Computed values

Task: estimate the RPBE//r2SCAN+rVV10 result for the etch step (*Si)2(*SiF)Si• + HCl(g) → (*Si)2(*SiF)SiCl + H(g) (the dangling bond taking Cl from HCl) on Si(100)(2×1) with two F atoms per dimer (one on each Si) (periodic slab with a lateral area of 1.18 nm²) (remark: not checked against measurements).
Answer: energy of adsorption before reaction (negative = favourable) 0.14 eV, overall reaction energy (isolated reactants to isolated products) 0.67 eV, ΔE (separated reactants → adsorbed products) 0.70 eV and desorption energy of the gas-phase product -0.03 eV

Task: estimate the r2SCAN+rVV10 result for the reaction H2O → OH* + H* (dissociative adsorption) on bare W(110) surface (1.13 nm² slab cell) (remark: not checked against measurements).
Answer: ΔE_ads before reaction (negative if bound) -0.86 eV, energy of reaction, from isolated reactants to product -2.16 eV and reaction energy at the most stable site found, from separated reactants to product -2.35 eV